First-principles data

Li3Tl2Br5 (space group C2/m, #12), neutral lithium vacancy (V_Li) (4-fold site), relative to the pure elements, supercell of 30 atoms by HSE (remark: doubtful: it includes the strain energy of another functional's geometry) => defect formation enthalpy ΔH_f 4.26 eV
chalcopyrite magnesium silicon arsenide, cobalt substitutional on silicon (Co_Si), site fraction 1/10 by r²SCAN => energy of substitution 2.00 eV
In6P5As (space group Pmm2, #25), neutral phosphorus vacancy (V_P) (site 3 of 3), relative to the pure elements, supercell of 24 atoms by SOGGA (remark: doubtful: it includes the strain energy of another functional's geometry) => defect formation enthalpy ΔH_f 2.42 eV
ZrSe2Br2 (space group P-1, #2) by r²SCAN => hole conductivity effective mass (directional harmonic mean) 1.708 m_e
D022 vanadium trialuminide, silicon substitutional on vanadium (Si_V), site fraction 1/9 by SOGGA11 => density of states N(E) averaged over approximately E_F ± 0.4 eV 0.501 states/eV per atom
La2Au3Zn4Ga (space group P-4m2, #115), neutral antisite gold on the lanthanum sublattice (Au_La), simulation box of 30 atoms by GGA-PBEsol => density of states N(E) averaged over approximately E_F ± 0.4 eV 0.526 states/eV per atom
Co10InRh3Ni2 (space group Pm, #6) by HSE (remark: doubtful: it includes the strain energy of another functional's geometry) => formation energy from the elements -0.09 eV/atom
TiRhPtZn(100) (space group I-4m2, #119), thickness t = 6.0 Å by HISS => theoretical band-gap energy 0.00 eV
pyrite-type iridium(IV) oxide, selenium substitutional on iridium (Se_Ir), Se doping level: 6.25% by HSE => density of states N(E) averaged over approximately E_F ± 0.4 eV 0.437 states/eV per atom
Na2YAgI6 (space group R3, #146) by HSE => theoretical widest gap in the density of states around E_F 4.138 eV, theoretical highest occupied to lowest unoccupied eigenvalue gap 4.138 eV
BaAg3Te3 (space group R-3), I substituting for Te, 1 in 12 by HSE => energy of substitution -1.29 eV
Ag2Zn3Ga2 (space group C2/m, #12) by GGA-PBEsol (remark: doubtful: it relaxed to a cell whose proportions differ from the given one's by over 8%; without LO-TO splitting) => highest-frequency Γ mode without LO–TO splitting 180 cm⁻¹